With r2SCAN with semicore states, we obtain for an O atom (bonded to 1 In, 1 Ga and 1 Zn at 1.85 to 2.11 Å) in amorphous form of InGaZnO4 (defect-free, quenched sample 7) (remark: such values missed their lab check; a learned potential made the glass) a NQCC C_Q for ¹⁷O of 5.85 MHz.
Calculations on an O atom (bonded to 2 In, 1 Ga and 1 Zn; 3.18 Å from the defect) at an O vacancy holding two H (charge 0; as two H on metals; the missing O was bonded to 2 In and 2 Zn; nearest metals Zn at 2.1 Å, Zn at 2.2 Å, In at 2.2 Å, In at 2.5 Å and Zn at 3.5 Å) in amorphous phase of In-Ga-Zn-O with 1:1:2 cation stoichiometry with LAK on r2SCAN geometries (remark: such values missed their lab check; a learned potential made the glass) yield a NQCC C_Q for ¹⁷O of -1.56 MHz.